| compound | symmetry | functional | C44 [GPa] | Voigt-Reuss-Hill Poisson ratio ν_VRH |
|---|---|---|---|---|
| ordered Sn₀.₈Ge₀.₂SSe | #156 | PET-OMat-S+D3(BJ) (machine-learned potential) | 8.18 | 0.286 |